{"compound": "4H-SiC", "system": "Se-for-C substitution (Se_C), 4H polytype, charge +1, spin 1/2, on the hexagonal site of C, about Cs symmetry, nucleus: Si with 4 C at 1.88 to 1.90 Å, 2.68 Å from the atom with the most spin", "method": "r2SCAN on HSE06 geometries", "site spin magnetisation (Voronoi-cell integration) [electrons]": 0.056}
{"compound": "Si(100) 2×1 with both atoms of every dimer bearing one Cl", "system": "etch step (*Si)2(*SiCl)CCl + Cl(g) → (*Si)(*SiCl)CCl2 + *Si• (Cl• breaking the C-Si back bond, from the C side; C in place of the reacting Si atom), in-plane supercell area: 1.18 nm2", "method": "r2SCAN+rVV10", "remark": "other bonds change too; without the halogen atom's spin-orbit coupling", "zero-point energy correction to the reaction energy, from separated reactants to product [eV]": 0.04}
{"compound": "Al7BN8", "space_group": "Cm", "system": "Cr interstitial (Cr_i), chemically ordered alloy", "method": "DD-RSH-CAM", "nearest-neighbour Cr–N distance, charge state +3 [Å]": 1.94, "nearest-neighbour Cr–N distance, charge state +1 [Å]": 1.97, "nearest-neighbour Cr–B distance, charge state 0 [Å]": 1.96, "nearest-neighbour Cr–B distance, charge state -1 [Å]": 1.90, "nearest-neighbour Cr–B distance, charge state -2 [Å]": 1.90, "nearest-neighbour Cr–B distance, charge state -3 [Å]": 1.88}
{"compound": "transition state for the gas-phase ligand-exchange reaction W(CH3)6 + GeH4 → WH(CH3)5 + GeH3CH3", "system": "along the singlet reaction coordinate", "method": "ωB97X-D3(BJ)", "length of the developing germanium–carbon bond [Å]": 2.13, "Mayer bond order of the incipient Ge···C bond": 0.70}
{"compound": "GaN (gallium nitride)", "system": "complex of a Mn-for-Ga substitution and an As-for-N substitution (Mn_Ga–As_N), charge -1, spin 5/2, about C3v symmetry, nucleus: Ga with 4 N at 1.90 to 1.99 Å, 2.84 Å from the atom with the most spin, mean of 3 alike", "method": "DD-PBE0 on HSE06 geometries", "⁶⁹Ga nuclear quadrupole coupling eQV_zz/h [MHz]": 9.43, "site spin magnetisation (Voronoi-cell integration) [electrons]": 0.008}
{"compound": "zinc-blende SiGe", "system": "S-for-Si substitution (S_Si), an ordered alloy, charge +1, spin 1/2, about Td symmetry, nucleus: Ge with 3 Si at 2.39 Å and 1 S at 2.51 Å, with the most spin, mean of 4 alike", "method": "r2SCAN on HSE06 geometries", "site spin magnetisation (Voronoi-cell integration) [electrons]": 0.120}
{"compound": "hydroxylated (-111) surface of monoclinic HfO2 with 2.3 terminal and 2.3 bridging OH groups per nm²", "system": "surface Hf atom (bonded to 6 O, and to O of the adsorbate; 1.5 Å below the adsorbate-free surface's top heavy atom) beside the adsorbed product of the step O-ZnEt* + H2O → O-Zn(OH)* + C2H6 (earlier: ZnEt2 binds at O-H and loses Et as C2H6), surface concentration Γ = 0.76 nm⁻²", "method": "r2SCAN on r2SCAN+rVV10 geometries", "remark": "the product may have lower forms", "ground-state Bader charge of Hf [e]": 2.66, "Hf Bader charge (core-hole state, incl. hole charge) [e]": 2.80}
{"compound": "Mo(110) bearing 0.5 ML O at threefold hollow sites in a (2×1) arrangement", "system": "band of the in-plane vibration of H bonded to three Mo (the lower in wavenumber of 2 such; one mode per cell) at the reacting site after the step H2O → OH* + H* (H2O dissociates at a bond to H), slab model with a cell area of 1.1 nm²", "method": "rev-vdW-DF2", "remark": "not checked against measurements; the product may have lower forms", "IR band intensity per simulation cell (electric field along the surface normal) [km/mol]": 0.0}
{"compound": "decomposition of chemisorbed or physisorbed CH3CH2CHC to surface-bound CH3CHCHC and H on Co/Si-terminated CoSi2(110)", "method": "harmonic transition-state theory on r2SCAN+rVV10//rev-vdW-DF2", "remark": "the same calculation in rev-vdW-DF2 missed its lab check on barriers", "log10(kf/s⁻¹) at 200 °C": 6.2, "log10(kf/s⁻¹) at 300 °C": 7.2, "log10(kf/s⁻¹) at 400 °C": 7.9, "log10 of the site-normalized backward rate constant in s⁻¹ at unit coverages, 300 °C": 5.7}
{"compound": "CsCl-type IrAl(110) / 4 atomic planes of rock-salt TiN(001) / CsCl-type IrAl(110) junction", "system": "lowest layer named first, shared in-plane supercell holding 7:10:7 surface cells, peak strain 0.6%, angle between close-packed rows across the lower interface 9°, across the upper 9°", "method": "r2SCAN", "remark": "an idealized interface", "interlayer spacing at the bottom IrAl/TiN interface [Å]": 2.56, "shortest Al-N distance across the bottom TiN/IrAl interface [Å]": 2.17, "shortest Al-Ti distance across the bottom TiN/IrAl interface [Å]": 2.89, "shortest Ir-N distance across the bottom TiN/IrAl interface [Å]": 2.28, "shortest Ir-Ti distance across the bottom TiN/IrAl interface [Å]": 2.45}
{"compound": "outward diffusion of B at the Al/Rh-terminated RhAl(110) surface", "system": "1.3 B atoms/nm², from its most stable site up to 2.15 Å deep to that on the surface", "method": "r2SCAN+rVV10 + harmonic transition-state theory on rescaled rev-vdW-DF2 geometries and vibrations", "remark": "not checked against measurements; run without spin, though it may be magnetic", "common logarithm of the first-order rate constant (s⁻¹) at 200 °C": 11.9, "common logarithm of the first-order rate constant (s⁻¹) at 300 °C": 12.1, "common logarithm of the first-order rate constant (s⁻¹) at 400 °C": 12.2}
{"compound": "bare α-Al2O3 (0001) substrate", "system": "O atom (bonded to C, and to Al of the surface; O-C 1.24 Å, O-surface Al 1.95 Å) of intact adsorbed dicobalt hexacarbonyl tert-butylacetylene, surface concentration Γ = 0.73 nm⁻²", "method": "r2SCAN ΔSCF on r2SCAN+rVV10 geometries", "remark": "its lab check passed, but had no case like this; a bond of the surface opens", "initial-state O 1s chemical shift referenced to the substrate signal [eV]": 2.44}
{"compound": "the product complex of the gas-phase ligand exchange InF3 + In(CH3)3 → In(CH3)F2 + In(CH3)2F", "system": "singlet", "method": "PW6B95-D3(BJ)//ωB97X-D3(BJ)", "remark": "not checked against measurements", "H(298 K) − ΣH(free reactants, 298 K) [kJ mol⁻¹]": -283.8}
{"compound": "amorphous Zn2SiO4", "system": "reaction Zn-O + HF → Zn-F + H-O of one molecule with one Zn-O bond, at one 2.01 Å bond picked for a low transition state, with the attacked Zn bonded to 4 O, and the leaving O to 1 Si and 3 Zn at angles of 106°, 112° and 113° to the bond", "method": "r2SCAN+rVV10", "remark": "this method missed its lab check on reaction energies; a learned potential made the glass; other bonds change too; the search is unsure in glasses with a metal; the molecule falls apart with no barrier; includes a lasting rearrangement of the glass", "reaction free energy (25 °C, 1 bar of each gas) [eV]": -0.61, "reaction free energy (400 °C, 1 bar of each gas) [eV]": -0.01, "reaction free energy (900 °C, 1 bar of each gas) [eV]": 0.78}
{"compound": "amorphous mixed oxide of indium, gallium and zinc in the atomic proportions 3:2:1", "system": "O atom (neighbours Ga at 2.02 Å (which has 4 O), In at 2.17 Å (6 O), In at 2.23 Å (6 O), In at 2.23 Å (5 O); 2.44 Å from the defect) at an O vacancy holding one H (charge +1; as H on metal; the missing O was bonded to 2 In and 1 Ga; nearest metals Ga at 1.8 Å, In at 2.2 Å, In at 2.3 Å, In at 3.6 Å and Ga at 3.7 Å)", "method": "r2SCAN", "remark": "not checked against measurements; a learned potential made the glass; without the cell's charged background, about 0.2 eV higher per unit of positive charge; with the core hole its sign may differ", "initial-state O 1s core-level binding energy shift relative to the O average in the defect-free film [eV]": -0.21, "ΔEB(O 1s, initial state) with respect to the same site in the defect-free cell [eV]": 0.42}
{"compound": "HfZrO4 (hafnium zirconium oxide)", "space_group": "Pc", "system": "complex of a N-for-O substitution and a F-for-O substitution (N_O–F_O), polar orthorhombic phase, Hf and Zr in alternate (001) planes, charge +1, spin 1/2, on the O site with 1 Hf and 2 Zr at a mean 2.11 Å and the O site with 2 Hf and 1 Zr at a mean 2.11 Å, about C1 symmetry, nucleus: Zr with 6 O at 2.03 to 2.30 Å and 1 N at 2.22 Å, 2.22 Å from the atom with the most spin", "method": "PBEsol on HSE06 geometries", "remark": "this charge is never the stable one", "site spin magnetisation (Voronoi-cell integration) [electrons]": -0.005}
{"compound": "a-Ta2O5 (4.7 OH/nm²)", "system": "Hf atom (in C6H17HfN2O; bonded to 2 N and O, and to 2 O of the surface) of the adsorbed product of the step O-Hf(NEtMe)3* + H2O → O-Hf(NEtMe)2(OH)* + HNEtMe (earlier: Hf(NEtMe)4 binds at O-H and loses NEtMe as HNEtMe), surface concentration Γ = 0.79 nm⁻²", "method": "PBEsol ΔSCF on r2SCAN+rVV10 geometries", "remark": "not checked against measurements; one small patch, and a learned potential made the glass; the surface is metastable, as it has a lower form; the product may have lower forms; less sure for a transition metal in a compound", "Hf 4f7/2 core-level shift with respect to Hf bound to 4 N in gas-phase TEMAH [eV]": 0.25}
{"compound": "SiH4(ads) → SiH3(ads) + H(ads) on acetylacetonate-covered Ir(211) (1.6 ligands/nm²)", "system": "1.82 nm² cell, acac: acetylacetonate", "method": "RPBE//rev-vdW-DF2", "remark": "not checked against measurements; the layer rearranges into a lower form than its reference; it may split as it lands; a bond is so stretched that an adsorbate may be little more than its pieces; the layer rearranges into a higher form than its reference, and a lower one may exist; an adsorbed state may be short-lived; the layer has a lower arrangement that the search missed; the search may have missed a lower arrangement of the layer", "reaction energy with each species adsorbed separately [eV]": -2.53}
{"compound": "amorphous SiO2 with a surface OH density of 4.1 nm⁻²", "system": "band of the antisymmetric Si-Cl stretch of Cl bonded to Si (the lower in wavenumber of 2 such; one mode per cell) at the reacting site after the step O-H* + SiCl4 → O-SiCl3* + HCl, slab model with a cell area of 1.5 nm²", "method": "r2SCAN+rVV10", "remark": "such values missed their lab check in r2SCAN+rVV10; one small patch, and a learned potential made the glass; the product may have lower forms", "harm. freq. [cm⁻¹]": 595, "harmonic band position after H → D exchange [cm⁻¹]": 594}
{"compound": "the second intermediate in the aqueous cleavage of the Zr-O bond of Zr(OH)3-OZr(OH)3 (a cluster model of ZrO2) by HF2⁻", "system": "no further explicit waters, etchant at 1 mol/L, a path on which the metal first binds the new group; at this point: with the bond whole and a new group other than water on the metal", "method": "B3LYP-D4/C-PCM", "Zr–O distance to the leaving group [Å]": 1.971}
{"compound": "gaseous Pt(CH2CHCH2)(CH3S)", "method": "ωB97X-D3(BJ)", "μ [D]": 3.51}
{"compound": "HfO2/SiO2 (La-doped) on Si(001)", "system": "Si atom (bonded to 1 O at 1.64 Å, 1 Cl at 2.04 Å and 2 Si at 2.36 to 2.37 Å; bonded to the added Cl; 0.5 Å into the Si from the Si/SiO2 interface at the channel's lower face) at a Si dangling bond (backed by two Si and one O) with added Cl (charge 0; 0.4 Å into the amorphous SiO2 from the Si/SiO2 interface at the channel's lower face) in a stack", "method": "PBEsol ΔSCF on HSE06 geometries", "remark": "atoms' shifts narrowly missed their lab check; one small model of the interface; the frozen core made Si's shifts 12% too large in test molecules", "Si 2p core-level shift relative to the mean binding energy inside defect-free Si [eV]": 1.60, "Si 2p ΔBE (initial-state part, ref. mean BE inside the Si without the defect) [eV]": 1.05, "final-state contribution to the Si 2p core-level shift relative to the mean line inside defect-free Si [eV]": 0.55}
{"compound": "single H atom adsorbed on clean RuO2(110)", "method": "transition-state theory on r2SCAN+rVV10 with rev-vdW-DF2's prefactor", "remark": "this method missed its lab check on barriers; the slab's magnetism may be an artefact", "adatom hop rate per path along the second-easiest diffusion direction at 25 °C [s⁻¹]": 3.3e-24, "adatom hop rate per path along the second-easiest diffusion direction at 100 °C [s⁻¹]": 7.6e-17, "adatom hop rate per path along the second-easiest diffusion direction at 250 °C [s⁻¹]": 2e-08, "adatom hop rate per path along the second-easiest diffusion direction at 400 °C [s⁻¹]": 0.00093}
{"compound": "rutile SnO2", "space_group": "P4_2/mnm", "system": "Rh-for-Sn substitution (Rh_Sn), total magnetic moment 1 μB for q = 0 and 0 μB for q = -1", "method": "DD-r2SCAN", "remark": "such values missed their lab check", "vertical emission energy for recombination of a conduction band electron with the defect in charge state 0 [eV]": 0.61, "vertical absorption energy for exciting an electron from the defect at charge -1 to the conduction band [eV]": 2.06, "vertical photoluminescence energy for hole capture at charge -1 [eV]": 1.93, "vertical optical ionization energy, hole to the valence band, initial charge state 0 [eV]": 3.38}
{"compound": "Ge-doped MgZnO2 (Pmc2₁) with 3.12% of the Zn sites replaced by Ge (6.6×10²⁰ cm⁻³)", "system": "ordered alloy, periodic array of neutral dopants, at the undoped r2SCAN lattice, second-lowest competing form, site symmetry m", "method": "r2SCAN", "remark": "not checked against measurements", "energy relative to the preferred form with site symmetry m [eV]": 0.15, "avg. NN bond length at the Ge atom [Å]": 2.096, "smallest interatomic separation between Ge and its nearest neighbors (NN) [Å]": 2.009, "length of the longest bond between germanium and its nearest neighbours [Å]": 2.175, "displacement of the Ge atom from its ideal lattice site [Å]": 0.11}
{"compound": "oxygen vacancy near the a-ZrO2/a-Al2O3 interface", "system": "3-coordinated site (all Al) in amorphous Al2O3, 5.2 Å away from interface 1", "method": "HSE06", "remark": "one site in one model; a metastable level; a nearby site is lower; a lower state of another sort isn't counted; a lower structure may be missing; this method missed its lab check", "defect level (+2/+1) above EV of a-ZrO2 [eV]": 2.80, "depth of the (+2/+1) defect level below the conduction band edge of amorphous ZrO2 [eV]": 2.27, "defect level (+2/+1) above EV of a-Al2O3 [eV]": 2.67, "depth of the (+2/+1) defect level below the conduction band edge of amorphous Al2O3 [eV]": 2.77}
{"compound": "Si2N2O", "system": "primary O recoil, sinoite (c < b < a), bonded to 2 Si, 200-atom model, 0 K, kick ~3° from [010], 74° from aiming at a bonded neighbour, trajectory line 1.6 Å from the Si atom 0.4 Å ahead, 18.8 eV knock-on, one trajectory", "method": "RPBE on r2SCAN geometries", "remark": "not checked against measurements", "stored defect energy after relaxation [eV]": 7.69}
{"compound": "monoclinic ZrO2(-111) hydroxylated to 4.5 bridged OH groups/nm²", "system": "C atom (bonded to H and 2 C, and to Zr of the surface) of intact adsorbed MgCp2, surface concentration Γ = 0.75 nm⁻²", "method": "r2SCAN ΔSCF on r2SCAN+rVV10 geometries", "remark": "not checked against measurements; partly dissociated, with a bond stretched by over 18%; a bond of the surface opens", "C 1s XPS chemical shift vs. C bonded to H, 2 C and Mg in gaseous Cp2Mg [eV]": -1.96, "ΔEi of the C 1s level w.r.t. C bonded to H, 2 C and Mg in gaseous MgCp2 [eV]": -0.56, "final-state effect on the C 1s BE shift, referenced to C bonded to H, 2 C and Mg in the gas-phase MgCp2 molecule [eV]": -1.40}
{"compound": "Ru(0001), with a quarter layer of O in hcp hollows (2×2)", "system": "C atom (bonded to 2 H, O and C; one of 3 alike) of intact adsorbed (3-aminopropyl)triethoxysilane, coverage 0.57 per nm²", "method": "PBEsol ΔSCF on r2SCAN+rVV10 geometries", "remark": "its lab check passed, but had no case like this; the hole is probably overscreened in this small cell", "C 1s core-level binding energy (CLBE, Fermi-level reference, aligned to one measured peak) [eV]": 287.13}
{"compound": "clean Al(110) + 8.9 F/nm²", "system": "recoil ejection of AlF from the surface, 6.032 eV outward recoil normal to the surface applied to all of AlF including shared ligands, one trajectory, 7 Al-Al and 1 F-Al bonds to the surface, Al 4.31 Å below the highest atom, A = 0.90 nm², T = 0 K", "method": "r2SCAN molecular dynamics", "force on the AlF group directed back towards the surface at 206.67 fs [eV/Å]": 0.27, "force on the AlF group directed back towards the surface at 321.09 fs [eV/Å]": -0.01, "force on the AlF group directed back towards the surface at 422.43 fs [eV/Å]": -0.28, "force on the AlF group directed back towards the surface at 474.73 fs [eV/Å]": -0.22, "force on the AlF group directed back towards the surface at 517.23 fs [eV/Å]": -0.08, "force on the AlF group directed back towards the surface at 559.73 fs [eV/Å]": -0.42}
{"compound": "the gas-phase protolysis RuCl3I + HI → RuCl2I2 + HCl", "method": "ωB97X-D3(BJ)", "remark": "a ground state's spin is unsure", "ΔS_rxn at 298 K and 1 bar [J/(mol K)]": -2.4, "ΣZPE(products) − ΣZPE(reactants) [kJ mol⁻¹]": 2.2}
{"compound": "Ni2Si (nickel silicide)", "space_group": "Pnma", "system": "B hopping between interstitial positions, highest saddle point for diffusion in the (100) plane, B coordinated by 4 Ni and 2 Si", "method": "r2SCAN", "QTAIM atomic charge q(B) [e]": -0.68, "volume of the B atom's Bader basin [Å³]": 8.1}